DFT results

Task: estimate the HSE06 ΔSCF on r2SCAN+rVV10 geometries result for a C atom (in a molecule with no bond to the surface; bonded to H and 2 C; one of 5 alike) of intact adsorbed benzaldehyde on amorphous SiO$_2$ with a surface Si-CH$_3$ density of 4.1 nm⁻² (coverage 0.69 per nm²) (remark: its lab check passed, but had no case like this; one small patch, and a learned potential made the glass; at best metastable, as a reacted form is lower).
Answer: C 1s BE (vs. E$_{vac}$ of the adsorbate-free surface, one-point calibration to experiment) 289.70 eV